First-principles data

Within rev-vdW-DF2, Me-amd* + NH3* → HMe-amd* + NH2* on the Ru(10-15) surface (HMe-amd: N,N'-dimethylacetamidine, Me-amd: N,N'-dimethylacetamidinate) (remark: not checked against measurements) is found to have a reaction energy with each species adsorbed separately of -0.18 eV.

the reaction MoO2(C2H5)I* → MoO2I* + C2H5* on Mo(110) was studied in optB88-vdW//rev-vdW-DF2 (remark: this method puts whole depositions too far uphill; a bond is so stretched that an adsorbate may be little more than its pieces), where its reaction energy with each species adsorbed separately equals -0.45 eV.

the decomposition SiH2I2* → SiH2I* + I* over Ni-terminated δ-Ni2Si(100), indexed with b < a < c was studied in rev-vdW-DF2 (remark: not checked against measurements; an adsorbate has partly split; a pose with a barely broken bond is lower), where its reaction energy with each species adsorbed separately equals -1.00 eV.

Within optB88-vdW//rev-vdW-DF2, SiHCH3* → SiCH3* + H* on C49 TiSi2(021) (Si-terminated, a < c < b setting) (remark: not checked against measurements) is found to have a reaction energy with each species adsorbed separately of -0.38 eV.

The reaction Si-N + HF → Si-F + H-N of one molecule with one Si-N bond in amorphous Si3N4 (mean over 3 typical bonds) was studied in r2SCAN on r2SCAN+rVV10 geometries (remark: the same calculation in r2SCAN+rVV10 missed its lab check on reaction energies; a learned potential made the glass; many such bonds gave no path; at some sites the attacked bond doesn't fully break), where its reaction energy relative to the gas-phase molecule and the pristine glass (negative = exothermic) equals 0.22 eV.

The reaction O-H* + TaCl5 → O-TaCl4* + HCl (first ligand exchange) on hydroxylated m-HfO2(-111), OH_t = 2.3 nm⁻² and OH_br = 2.3 nm⁻² (t = terminal, br = bridging) (1.31 nm² slab cell) was studied in HSE06-D3(BJ)//r2SCAN+rVV10 (remark: not checked against measurements), where its ΔE_rxn from the separated reactants to the separated products, at the most favourable site found equals -2.44 eV.

the reaction Al(EtCp)Cl* → AlCl* + (EtCp)* on Al/Ir-terminated IrAl(110) was studied in RPBE//rev-vdW-DF2 (remark: this method puts whole depositions too far uphill), where its reaction energy with each species adsorbed separately equals -0.08 eV.

Within rev-vdW-DF2, CHOH* → CH* + OH* on Si-terminated RhSi(011) (MnP-type, b < a < c) (remark: not checked against measurements) is found to have a reaction energy with each species adsorbed separately of -0.78 eV.